First-principles data

According to r2SCAN-L, Zr_Hf⁰ in HfZn3Zr2 (P4/mmm) (24-atom cell, chemical potentials of the pure elements) (remark: doubtful: it includes the strain energy of another functional's geometry) has a defect formation energy of -0.16 eV.